Computed values

Compound & Symmetry & Theory & Result \\
\hline
AlV$_{14}$ & P4$_2$/mnm & r2SCAN & average V Bader charge 0.03 e; average Al Bader charge -0.38 e \\
Ni$_3$TiZn$_2$ & P$\bar{3}$m1 & r2SCAN & average Ti Bader charge 1.42 e; average Ni Bader charge -0.55 e; average Zn Bader charge 0.11 e \\